Calculations on carbon on the oxygen site (C_{O}) in corundum (Al2O3) (overall spin moment 0 μB when the defect charge is +2, 1 μB when it is +1) with HISS (remark: it has rearranged away from the named sites; one charge is never the lowest (negative U); this method missed its lab check) yield a transition level ε(+2/+1) measured from the VBM of 3.43 eV and a transition level ε(+2/+1) measured down from the CBM of 6.01 eV.
Calculations on a slab model of the monoclinic HfO2 (001) surface (P21/c, free-standing, 6 cation layers) ((2×1) surface supercell, unpassivated, 1 Be_Hf + 1 V_O per 53 Å², dopants in the top cation layer) with LDA on r²SCAN+rVV10 geometries (remark: not checked against measurements) yield a Be incorporation energy per Be (wurtzite BeO in, monoclinic HfO2 out) of 0.434 eV per Be and an E_vac offset change vs. undoped film (dopant-side face − far face) of -0.19 eV.
Calculations on Cr on Ti's site in anatase TiO2 (I41/amd) (net spin 2 μB at charge 0 and 3 μB at charge -1) with HISS (remark: such values missed their lab check) yield a lattice relaxation energy in charge state 0, starting from the relaxed structure of charge state -1 of 1.13 eV, a Huang–Rhys factor S for relaxation in charge state 0 from the geometry of charge state -1 of 19, an effective mode energy in charge state 0, one-dimensional 0/-1 configuration coordinate of 55 meV, a lattice relaxation energy in charge state -1, starting from the relaxed structure of charge state 0 of 1.28 eV, a Huang–Rhys factor S for relaxation in charge state -1 from the geometry of charge state 0 of 22 and an effective mode energy in charge state -1, one-dimensional 0/-1 configuration coordinate of 52 meV.
Calculations on a vacancy of O next to a vacancy of O in α-quartz GeO2 (P3121) (charge +2, atom: Ge with 2 O at 1.80 to 1.83 Å, 1.3 Å from the defect) with r²SCAN ΔSCF (remark: such values missed their lab check; an unsure alignment) yield a Ge 2p core-electron binding energy shift (ΔCEBE) relative to the pristine lattice of 0.06 eV and an initial-state component of the germanium 2p XPS chemical shift, referenced to the defect-free host of -0.06 eV.
With HSE06 on r²SCAN geometries, we obtain for an O atom (bonded to 1 In and 3 Zn; 3.38 Å from the defect) at interstitial H (charge -1; as H on metal; nearest metals Zn at 1.7 Å, In at 1.9 Å, Zn at 2.2 Å, Zn at 3.3 Å and In at 3.5 Å) in amorphous indium gallium zinc oxide with an atomic ratio of In:Ga:Zn = 5:1:6 (remark: such values missed their lab check; a learned potential made the glass; usually not the lowest form at this charge) a C_Q(¹⁷O) of 2.81 MHz.
With one-shot HSE06 on r²SCAN+rVV10 orbitals and geometries, we obtain for a free-standing ZrO2 slab (parent phase: antipolar orthorhombic Pbca, orientation: (001), cation layers: 6) (orientation given for a 10.1 × 5.3 × 5.1 Å bulk cell, each surface with 2 NH in place of 2 O per 53 Å²) (remark: not checked against measurements) a surface energy γ (mean of both faces, relative to the crystal and free NH3 and H2O at 0 K) of 2.31 J m⁻², an energy with respect to the bulk monoclinic (P21/c) phase and isolated NH3 and H2O molecules at 0 K of 689.7 meV per cation and an energy of the uncleaved crystal above the bulk monoclinic phase (space group P21/c) of 54.5 meV per cation.
Calculations on an O atom (bonded to 2 Ga and 1 Zn; 2.75 Å from the defect) at an O vacancy holding two H (charge 0; as two H on metals; the missing O was bonded to 2 Ga and 1 Zn; nearest metals Ga at 2.0 Å, Zn at 2.0 Å, Ga at 2.3 Å, Ga at 3.2 Å and Ga at 3.2 Å) in a-Ga-Zn-O (cation ratio Ga:Zn = 2:1) with r2SCAN (remark: such values missed their lab check; a learned potential made the glass) yield a C_Q(¹⁷O) of 5.61 MHz and an electric-field-gradient (EFG) asymmetry η of 0.41.
Calculations on chlorine in an interstitial position (Cl_{i}) in ordered In0.5Al0.5P (P-4m2, No. 115) with r2SCAN yield a net atomic charge of Cl from Bader analysis, defect charge state +1 of -0.73 e, a net atomic charge of Cl from Bader analysis, defect charge state 0 of -0.83 e and a net atomic charge of Cl from Bader analysis, defect charge state -1 of -0.92 e.
With ωB97M-V/SMD//B3LYP-D4, we obtain for the aqueous cleavage of the Ge-N bond of GeF3-NHGe(OH)3 (a cluster model of the oxidised surface of a nitride of Ge) by OH⁻ (3 further explicit waters, etchant at 1 mol/L, associative path) (remark: this method missed its lab check) an electronic energy of the reactant complex relative to the isolated reactants of -90.1 kJ mol⁻¹, an Eel(INT1, adduct) − Eel(separated reactants) of -131.7 kJ mol⁻¹, a second-step (2 H transfers) transition-state electronic energy relative to the reactants at infinite separation of -121.4 kJ mol⁻¹, an E_elec rel. to isolated reactants (2nd intermediate, adduct) of -202.7 kJ mol⁻¹, a ΔE‡_elec (separated reactants → TS3, Ge–O bond formation) of -174.0 kJ mol⁻¹ and an Eel(INT3, adduct) − Eel(separated reactants) of -183.4 kJ mol⁻¹.
With HSE06, we obtain for argon in an interstitial position (Ar_{i}) in ordered Ga0.125Al0.875N (Cm, No. 8) (atomically ordered alloy) (remark: the carriers may be the host's own; a lower state may be missing; a charge may not be stable; this method missed its lab check on levels) a zero-phonon line energy E_ZPL for capture of an electron by the defect with charge +1 of 4.01 eV, a Franck–Condon shift for electron capture at charge +1 of 1.18 eV, an average phonon energy for electron capture in charge state +1 of 80 meV, a Huang–Rhys factor S (lower bound, electron capture, q = +1) of 14.8, a classical ΔEb for nonradiative electron capture at charge +1 of 1.69 eV and a peak photon energy emitted if electron capture by the +1 charge state is radiative of 2.83 eV.
Calculations on missing O atom with S added, near the boundary of amorphous HfO2 on amorphous In2O3 (z = 0.0 Å into amorphous HfO2, with z = 0 at interface 1) with TASK (remark: one site in one model; shallow levels aren't counted; the defect moves or rebonds away from this site; includes a wider rearrangement of the stack; a more oxidized form may be more stable; its depth differs with its charge) yield an energetically favored charge state with the Fermi level at the top of the valence band of amorphous In2O3 of 6 e and a charge state of lowest formation energy at the conduction band minimum of amorphous In2O3 of 0.00 e.
Calculations on an Al atom (bonded to H and 2 C, and to 2 Ru of the surface) of intact adsorbed AlHMe2 on ruthenium (0001) bearing a complete H adlayer in the fcc positions (adsorption density 0.99 nm⁻²) with r²SCAN ΔSCF on r²SCAN+rVV10 geometries (remark: not checked against measurements; a bond of the surface opens) yield a core-level Al 2p3/2 binding-energy shift (relative to Al bonded to H and 2 C in gaseous AlHMe2, after adding the adsorbate-free surface's work function) of -2.33 eV, an initial-state part of the Al 2p3/2 shift (relative to Al bonded to H and 2 C in gaseous AlHMe2, after adding the adsorbate-free surface's work function) of 0.60 eV and a final-state (screening) part of the Al 2p3/2 shift (relative to Al bonded to H and 2 C in gaseous AlHMe2, after adding the adsorbate-free surface's work function) of -2.93 eV.
With DD-r²SCAN, we obtain for the fluorine–hafnium complex (F_{O}–Hf_{Si}) in low quartz (SiO2) (total magnetization (μB): 0 for q = +1, 1 for q = 0, metastable minimum for q = 0) (remark: it has rearranged away from the named sites; one charge is never the lowest (negative U); such values missed their lab check) a vertical emission energy for radiative electron capture at charge state +1 of 0.84 eV, a vertical optical transition energy for electron ionization at q = 0 of 4.83 eV, a vertical photoluminescence energy for hole capture at charge 0 of 5.75 eV and a vertical hole photoionization energy of the defect in charge state +1 of 9.74 eV.
Calculations on an α-In2Se3-type monolayer of AlInSe2Te (Se-Al-Te-In-Se from the bottom) (the polar form is the one with its fourfold metal below, in the reversed form with its fourfold metal above, on the polar form's lattice) with LDA (remark: not checked against measurements; the gap closes away from the polar form, so it's sensitive to the k-mesh; the polar form is unstable) yield an energy measured from that of the polar configuration of -145.60 meV per 5-atom cell.
Calculations on rhodium on the tin site (Rh_{Sn}) in rutile SnO2 (charge 0, spin 1/2, about D2h symmetry, nucleus: Sn with 6 O at 2.06 to 2.07 Å, 5.87 Å from the atom with the most spin, mean of 4 alike) with HSE06 (remark: the isotropic part lacks core polarization) yield a principal ¹¹⁹Sn hyperfine coupling constant of smallest magnitude of 1.99 MHz, an intermediate-magnitude principal value of the ¹¹⁹Sn hyperfine tensor of 2.18 MHz and a tin-119 hyperfine tensor eigenvalue with the largest absolute value of 2.21 MHz.
Calculations on a Ga atom (with a share of the trapped electrons; neighbours O at 1.87, 1.89 and 1.94 Å; nearest metal Zn at 2.34 Å; 2.52 Å from the defect) at interstitial H (charge -1; as a hydroxyl; nearest metals Ga at 2.3 Å, Zn at 2.5 Å, Ga at 2.5 Å, Ga at 2.8 Å and Zn at 3.0 Å) in amorphous indium gallium zinc oxide with an atomic ratio of In:Ga:Zn = 1:1:2 with r2SCAN (remark: a learned potential made the glass; metals trap two of the electrons, and in HSE06 such forms are almost never as stable as charge +1; includes a lasting rearrangement of the glass) yield an additional s electron count in the atom's sphere compared with its defect-free value of 0.10.